First-principles data

r2SCAN with semicore states gives an O atom (bonded to 3 In and 1 Zn at 2.11 to 2.26 Å) in amorphous In-Zn oxide (In:Zn = 5:1) (defect-free, quenched sample 2) (remark: such values missed their lab check; a learned potential made the glass) a ¹⁷O C_Q of -1.46 MHz. r2SCAN gives a nickel substitutional on germanium in rutile germania (ground-state configuration in each charge state) (remark: not checked against measurements) a transition level ε(0/−) measured from the VBM of 0.89 eV, a pressure derivative of the (0/-1) level position above the valence-band maximum of 27 meV/GPa and a rate of change with pressure of EC − ET for the (0/-1) level of 25 meV/GPa. r2SCAN+rVV10 on r2SCAN geometries gives the recoil ejection of H from the surface of α-quartz SiO2(0001) with 9.7 geminal silanols per nm² (1.44 nm² slab at 0 K, outermost H launched along the outward normal, 1 bond to substrate O) (remark: not checked against measurements) a vertical dissociation energy for removing a neutral hydrogen atom at fixed geometry of 5.74 eV. HSE06 ΔSCF on r2SCAN+rVV10 geometries predicts that a C atom (bonded to H and 2 O, and to O of the surface) of intact adsorbed HCOOH on OH-terminated m-ZrO2(-111) (4.5 bridging OH nm⁻²) (θ = 0.75 nm⁻²) (remark: its lab check passed, but had no case like this; at best metastable, as a reacted form is lower; a bond of the surface opens) has a C 1s BE (vs. E_vac of the adsorbate-free surface, one-point calibration to experiment) of 293.82 eV.